Calculated properties

[DFT-PBEsol] alpha-quartz SiO2 [P3221], interstitial Pd, in the lowest form on its migration path (remark: a rival form or path lies close; the supercell may bias an open shell's anisotropy; not checked against measurements): lowest principal value of the elastic dipole (positive if it expands the crystal) (charge +1, Fermi level at the valence band top) = 0.1 eV, middle principal value of the elastic dipole (positive if it expands the crystal) (charge +1, Fermi level at the valence band top) = 1.3 eV, highest principal value of the elastic dipole (positive if it expands the crystal) (charge +1, Fermi level at the valence band top) = 4.5 eV
[a collision-limit estimate on PBE0-D3(BJ)] gas-phase reaction B(NH2)(NMe2)2 → B(NH2)(NMe2) + NMe2 (remark: not checked against measurements): log10 of an upper bound on the high-pressure rate constant in s⁻¹ (200 °C) = -27.7, log10 of an upper bound on the high-pressure rate constant in s⁻¹ (300 °C) = -19.4, log10 of an upper bound on the high-pressure rate constant in s⁻¹ (400 °C) = -13.5
[RPBE ΔSCF on r²SCAN+rVV10 geometries] clean Si-Co-Si trilayer-terminated CoSi2(111), Al atom (in CH3Al; bonded to C, and to 3 Si and 3 Co of the surface) of reacted AlMe3 (split into CH3Al (on Co and Si) and 2 × CH3 (on Si)), coverage 0.91 per nm² (remark: its lab check passed, but had no case like this; its calibration, in a metal, may not carry over; other products may be lower): core-level Al 2p3/2 binding energy (from the Fermi level, calibrated to one measured line) = 72.65 eV
[DFT-r2SCAN] a-InZnO (In:Zn = 1:3), Zn atom (bonded to 4 O; to 5 O without the defect; 2.60 Å from the defect) at an O vacancy holding one H (charge +1; as H on metal; the missing O was bonded to 2 In and 2 Zn; nearest metals Zn at 1.8 Å, In at 2.2 Å, In at 2.4 Å, Zn at 2.6 Å and Zn at 3.0 Å) (remark: not checked against measurements; a learned potential made the glass; without the cell's charged background, about 0.2 eV higher per unit of positive charge; with the core hole its sign may differ): initial-state Zn 1s binding-energy shift (relative to its element's mean in the defect-free film) = -0.06 eV, initial-state Zn 1s binding-energy shift (relative to the same atom without the defect) = 0.23 eV
[LAK] Li2PdIn [F-43m], r2SCAN structure: product ρλ of resistivity and mean free path (constant mean free path) = 8.93 ×10⁻¹⁶ Ω m²
[r²SCAN-D4//ωB97X-D3(BJ)] gas-phase dissociative electron attachment e⁻ + BH(OMe)2 → BH(OMe)⁻ + OCH3 (remark: not checked against measurements): thermochemical threshold energy at 0 K = 5.53 eV
[r²SCAN-D4//ωB97X-D3(BJ)] the gas-phase dissociation SiH3(NEtMe) → SiH3 + NEtMe (remark: not checked against measurements): bond dissociation energy at 0 K = 3.41 eV
[vdW-DF2] NH2/(2×2)-O/Ir(111) with a quarter monolayer of fcc-site O, coverage 0.98 per nm², intact: shortest bond from adsorbate N to surface Ir = 2.12 Å
[rev-vdW-DF2//r²SCAN+rVV10] HfF4 (100) surface, ligand transfer F* + Hhfac → hfac* + HF, which hands hfac to a top Hf atom (originally bonded to 6 F), 1.52 nm² cell (remark: r2SCAN+rVV10 missed its lab check on barriers): activation barrier (from the adsorbed state) = 0.57 eV, transition-state energy (relative to the separated reactants) = -0.54 eV, reverse barrier (from the adsorbed products) = 0.30 eV, overall barrier (largest rise from any state to a later one, desorption included) = 0.67 eV
[PBEsol + harmonic transition-state theory on rescaled r²SCAN geometries and vibrations] RuO2 [P42/mnm], migration of the H interstitial, no tunneling, in the fastest direction, along [001] (remark: not checked against measurements; run without spin, though r2SCAN would give the crystal moments): log10 of the diffusivity in m²/s (100 °C) = -14.7, log10 of the diffusivity in m²/s (400 °C) = -10.8, log10 of the diffusivity in m²/s (800 °C) = -9.0, activation energy of diffusion (Arrhenius slope at 400 °C) = 0.65 eV, log10 of the diffusion prefactor D0 in m²/s (400 °C) = -5.9
[LAK] Ni2ZnGe [Fm-3m], r2SCAN structure: mean Fermi velocity = 7.15 ×10⁵ m/s
[r²SCAN+rVV10 + harmonic transition-state theory on rescaled rev-vdW-DF2 geometries and vibrations] inward diffusive transport of carbon at the aluminum termination of θ-CuAl2(001), 1.4 C atoms/nm², from its most stable site on the surface to that up to 2.15 Å deep (remark: not checked against measurements): log10 of the rate constant in s⁻¹ (200 °C) = -1.6, log10 of the rate constant in s⁻¹ (300 °C) = 1.0, log10 of the rate constant in s⁻¹ (400 °C) = 2.8
[DFT-r2SCAN] In-Ga-Zn oxide (amorphous, 1:3:2 metal atomic ratio), Ga atom (neighbours O at 1.81, 1.85 and 1.87 Å; H at 1.84 Å; nearest metal Zn at 2.83 Å; 1.79 Å from the defect) at an O vacancy holding one H (charge 0; as H on metal; the missing O was bonded to 2 Ga and 1 Zn; nearest metals Ga at 1.8 Å, Ga at 1.9 Å, Zn at 2.6 Å, Ga at 3.5 Å and Zn at 3.6 Å) (remark: not checked against measurements; a learned potential made the glass; this method's Ga and In couplings were 30 to 70% too small in two measured radicals; the isotropic part lacks core polarization; this form is never the stable one in HSE06): isotropic ⁶⁹Ga hyperfine coupling = 840 MHz, principal ⁶⁹Ga hyperfine value (smallest in size) = 804 MHz, principal ⁶⁹Ga hyperfine value (middle in size) = 806 MHz, principal ⁶⁹Ga hyperfine value (largest in size) = 910 MHz
[CCSD(T)//ωB97X-D3(BJ)] neutral loss of NH2 on electron ionization of gaseous Hf(NH2)2 (products: Hf(NH2)⁺ + NH2 + 2 e⁻) (remark: not checked against measurements; the spin-orbit correction may lower a closed shell slightly too much): thermochemical threshold energy at 0 K = 10.79 eV
[HSE06 on r²SCAN geometries] amorphous Ga-Zn oxide (Ga:Zn = 1:2), Zn atom (bonded to 4 O; 3.27 Å from the defect) at interstitial H (charge +1; as a hydroxyl; nearest metals Zn at 2.5 Å, Zn at 2.5 Å, Zn at 2.7 Å, Zn at 2.9 Å and Zn at 3.2 Å) (remark: such values missed their lab check; a learned potential made the glass; includes a lasting rearrangement of the glass): quadrupole coupling C_Q of ⁶⁷Zn = -34.2 MHz
[CCSD(T)//ωB97X-D3(BJ)] electron-induced loss of a singly charged hydrogen cation from gas-phase IrH2Cl2 leaving neutral IrHCl2 and 2 free electrons (remark: not checked against measurements): thermochemical threshold energy at 0 K = 16.33 eV